Computed values

r2SCAN gives Pd2Ga2Al [P-3m1] a C$_{11}$ of 200 GPa, a C$_{12}$ of 90.4 GPa, a C$_{13}$ of 89.1 GPa, a C$_{33}$ of 270 GPa, a C$_{44}$ of 40.9 GPa and a C$_{14}$ of -6.4 GPa.
r2SCAN predicts that orthorhombic Dy$_{2}$Tl [No. 59] has a C$_{11}$ of 98.7 GPa, a C$_{12}$ of 26.2 GPa, a C$_{13}$ of 61.8 GPa, a C$_{22}$ of 105 GPa, a C$_{23}$ of 27.9 GPa and a C$_{33}$ of 102 GPa.
r2SCAN gives hexagonal Y$_{3}$CrGa$_{3}$Ge$_{2}$ [No. 189] a C$_{11}$ of 144 GPa, a C$_{12}$ of 43.8 GPa, a C$_{13}$ of 50.6 GPa, a C$_{33}$ of 173 GPa and a C$_{44}$ of 72.1 GPa.
r2SCAN predicts that La3RuPt2Sn3 [P-62m] has a C$_{11}$ of 145 GPa, a C$_{12}$ of 66.9 GPa, a C$_{13}$ of 81.5 GPa, a C$_{33}$ of 168 GPa and a C$_{44}$ of 47.0 GPa.
r2SCAN predicts that monoclinic ZnIn$_{2}$Ga$_{6}$ [No. 10] has a C$_{11}$ of 77.3 GPa, a C$_{12}$ of 40.1 GPa, a C$_{13}$ of 50.8 GPa, a C$_{22}$ of 85.8 GPa, a C$_{23}$ of 33.2 GPa and a C$_{33}$ of 82.0 GPa.
r2SCAN predicts that Hf4RuIr3 [I4/mmm] has a C$_{11}$ of 276 GPa, a C$_{12}$ of 138 GPa, a C$_{13}$ of 163 GPa, a C$_{33}$ of 292 GPa, a C$_{44}$ of 68.4 GPa and a C$_{66}$ of 66.2 GPa.
r2SCAN gives rhombohedral Ag$_{3}$Bi$_{3}$InS$_{8}$ [No. 166] a C$_{11}$ of 106 GPa, a C$_{12}$ of 51.9 GPa, a C$_{13}$ of 45.9 GPa, a C$_{33}$ of 81.9 GPa, a C$_{44}$ of 14.0 GPa and a C$_{14}$ of 3.1 GPa.
r2SCAN gives monoclinic Mg$_{2}$Pd$_{3}$Au$_{2}$ [No. 12] a C$_{11}$ of 179 GPa, a C$_{12}$ of 112 GPa, a C$_{13}$ of 91.4 GPa, a C$_{22}$ of 168 GPa, a C$_{23}$ of 111 GPa and a C$_{33}$ of 187 GPa.
r2SCAN predicts that tetragonal Ti$_{2}$RhGe$_{2}$ [No. 127] has a C$_{11}$ of 304 GPa, a C$_{12}$ of 126 GPa, a C$_{13}$ of 101 GPa, a C$_{33}$ of 232 GPa, a C$_{44}$ of 104 GPa and a C$_{66}$ of 117 GPa.
r2SCAN+rVV10 gives triclinic C$_{12}$H$_{13}$N$_{3}$S [No. 2] a C$_{24}$ of 1.0 GPa, a C$_{25}$ of 0.0 GPa, a C$_{26}$ of -0.1 GPa, a C$_{34}$ of -2.1 GPa, a C$_{35}$ of 2.1 GPa and a C$_{36}$ of -3.2 GPa.
r2SCAN gives rhombohedral Ti$_{2}$Ni$_{2}$Zn$_{3}$ [No. 166] a C$_{11}$ of 223 GPa, a C$_{12}$ of 106 GPa, a C$_{13}$ of 77.4 GPa, a C$_{33}$ of 222 GPa, a C$_{44}$ of 29.7 GPa and a C$_{14}$ of 14.0 GPa.
r2SCAN predicts that monoclinic Y$_{6}$Ga$_{2}$S [No. 14] has a C$_{11}$ of 92.7 GPa, a C$_{12}$ of 41.8 GPa, a C$_{13}$ of 32.4 GPa, a C$_{22}$ of 102 GPa, a C$_{23}$ of 45.6 GPa and a C$_{33}$ of 98.2 GPa.